Simulation summary

Al3PdZr2 [R-3m], Y_Zr center, substitution level 1/8 / PBEsol / substitution energy 0.24 eV
zinc telluride [P4_2/mnm], (1 0 0) surface, 18.5 Å thin film / r2SCAN / ionization energy 5.55 eV; vs observed: ZnTe (phase not stated): ionisation energy 5.76 eV (photothreshold)